Calculated properties

1. [Sn(OH)3(H2O)3]⁺(aq), octahedral, spin multiplicity 1: B3LYP-D4/C-PCM with no outer waters minimum tin–oxygen bond length to an OH ligand 1.993 angstrom, longest Sn–OH bond length 2.007 angstrom, minimum Sn–O(H2O) bond distance 2.226 angstrom, longest Sn–water bond distance 2.246 angstrom